Computed values

r²SCAN predicts that CaCu$_2$S$_2$ (I4/mmm) has a volume of 16.7 Å³/atom.

GGA-PBEsol gives ordered W$_{0.5}$Mo$_{0.5}$N (P-3m1) (+2% biaxial strain parallel to (10-10), zero out-of-plane strain) a mean distance to the nearest neighbour of 2.192 Å, a shortest distance from Mo to its first shell of neighbours of 2.203 Å and a longest distance from Mo to its first shell of neighbours of 2.208 Å.